formula	space group	case	theory	work function [eV]
SrMg2PtIn	I4mm	(100) surface, 8.7 Å film	r2SCAN	3.35
AlIr8(001)	I4/mmm	7.7 Å film	PBEsol	5.48
Pd6AgZn2	Fmmm	(010) surface, 10.9 Å film	r2SCAN	4.85
V7Rh	I4/mmm	(100) surface, 8.4 Å film	r²SCAN+SOC	4.71
Pd2Ca4N(100)	I4/mmm	4.7 Å film	HSE06	2.64
TiWNi2Si2	P21/m	(010) surface, 9.0 Å film	HISS	4.74
BaRh2Sn	P63/mmc	(10-10) surface, 7.9 Å film	BLYP	2.25
CuAg(110)	P4/mmm	8.2 Å film	HSE06	4.23